At the DD-PBE0 on HSE06 geometries level, Pt_Hf in ordered Hf₀.₅Zr₀.₅O₂ in #7 (polar orthorhombic phase, Hf and Zr in alternate (001) planes, charge -3, spin 1/2, about C1 symmetry, nucleus: Zr with 7 O at 2.07 to 2.32 Å, 3.9 Å from the atom with the most spin) (remark: not checked against measurements; this charge is never the stable one; the sign means little, as η is near 1) shows a quadrupole interaction constant eQV_zz/h for zirconium-91 of 23.8 MHz.
At the HSE06 level, Sc on Zr's site next to interstitial H in monoclinic ZrO2 in P21/c (charge +1, spin 1/2, about C1 symmetry, nucleus: Zr with 7 O at 2.02 to 2.29 Å, 2.18 Å from the atom with the most spin) (remark: a lower, rearranged state exists) shows a quadrupole interaction constant eQV_zz/h for zirconium-91 of 22.7 MHz, a quadrupole asymmetry parameter of 0.19, a spin-up minus spin-down electron count in the atom's Voronoi cell of -0.014 electrons, a site-projected net spin of s character (PAW sphere) of -0.003 electrons, a site-projected net spin of p character (PAW sphere) of -0.001 electrons and a d-projected spin magnetization within the atom's PAW sphere of -0.011 electrons.